Computed values

## aqueous species Fe(C₃H₄N₂)₂(H₂O)₄²⁺, octahedral, quintet, ligand bound by 2 ring N, protonated at ring N ×2; ligand, in any protonation state: pyrazole
B3LYP-D4/C-PCM with no outer waters results
Fe–N(ring) bond length: 2.124 Å
length of the shortest Fe–OH₂ bond: 2.175 Å
length of the longest iron–water bond: 2.236 Å